{"compound": "SnPb4HgSe6", "space_group": "C2", "method": "PBEsol", "formation energy [eV atom⁻¹]": -0.43}
{"compound": "BaSr2S3", "space_group": "P-3m1, trigonal", "system": "V_Ba× center, 24-atom cell, μi = μi(pure element)", "method": "PBEsol", "defect formation enthalpy ΔHf [eV]": 7.31}
{"compound": "L10 CoPt", "space_group": "P4/mmm, tetragonal", "system": "Bi_Co center, 1/16 substitution", "method": "PBEsol", "ΔE_sub [eV]": 1.32}
{"compound": "Mn2FeGa", "space_group": "Fm-3m", "system": "neutral Ga vacancy, 32-atom cell, from the pure elements", "method": "r2SCAN", "remark": "doubtful", "defect formation enthalpy ΔHf [eV]": 3.27}
{"compound": "La4Hf3", "space_group": "I4/mmm", "method": "r2SCAN", "D(E) averaged from about 0.4 eV below to about 0.4 eV above EF [states/eV per atom]": 1.280}
{"compound": "Y4Ru3Ni", "system": "(100)-oriented film, film thickness ~7 Å, {110}-oriented with respect to the parent cubic axes", "method": "PBEsol", "a [Å]": 4.743, "unit-cell parameter b [Å]": 13.38, "mean nearest-neighbour distance [Å]": 2.804, "distance between the outermost atomic planes [Å]": 4.899}
{"compound": "XA-type Fe2CoSi", "system": "(110) slab, 7.8 Å thick film", "method": "r2SCAN+rVV10", "maximum site-projected spin moment [μ_B]": 2.986}
{"compound": "MgZr2As2", "space_group": "P4/mbm, tetragonal", "system": "Ti_Zr center, 1/12 substitution", "method": "SevenNet-l3i5 (machine-learned potential)", "ΔE_sub [eV]": 0.38}
{"compound": "CoNi", "space_group": "C2/m", "system": "(001) surface, 7.5 Å film", "method": "PBEsol", "workfunction [eV]": 5.05}
{"compound": "CsBH4", "space_group": "F-43m, cubic", "system": "(001) slab, 14.4 Å thick film", "method": "rev-vdW-DF2", "E_vac − E_VBM [eV]": 6.52}
{"compound": "Sr2Ag3AlSn4", "space_group": "P-4m2, tetragonal", "method": "r2SCAN", "remark": "doubtful", "D(E) averaged from about 0.4 eV below to about 0.4 eV above EF [states/eV per atom]": 0.247}
{"compound": "La12Y3In", "space_group": "P4/mmm, tetragonal", "system": "In_i× center, calculated in a cell of 32 atoms", "method": "r2SCAN", "largest displacement of a host atom [Å]": 1.326}